Simulation summary

An In atom (with a share of the trapped electrons; neighbours O at 2.10, 2.12, 2.16 and 2.27 Å; nearest metal In at 2.67 Å; 4.92 Å from the defect) at interstitial H (charge -1; as a hydroxyl; nearest metals Ga at 2.6 Å, In at 2.7 Å, In at 2.7 Å, In at 2.9 Å and Zn at 3.0 Å) in amorphous InGaZnO4 with a low mass density of 5.24 g cm⁻³ was studied in HSE06 ΔSCF on r2SCAN geometries (remark: not checked against measurements; a learned potential made the glass; metals trap two of the electrons, and in HSE06 such forms are almost never as stable as charge +1; includes a lasting rearrangement of the glass; without the cell's charged background, about 0.2 eV higher per unit of positive charge), where its ΔBE(In 3d) relative to the In mean in the defect-free film equals -0.62 eV.